{"formula": "low-density a-InGaZnO4 model with ρ = 5.24 g·cm⁻³", "case": "O atom (bonded to 1 In, 1 Ga and 1 Zn; 3.40 Å from the defect) at an O vacancy (charge 0; the missing O was bonded to 2 Ga and 1 Zn; nearest metals Ga at 1.5 Å, Ga at 1.6 Å, Zn at 1.9 Å, Zn at 3.1 Å and Ga at 3.7 Å)", "xc": "HSE06 on r2SCAN geometries", "remark": "such values missed their lab check; a learned potential made the glass", "¹⁷O quadrupolar coupling constant C_Q [MHz]": 5.39}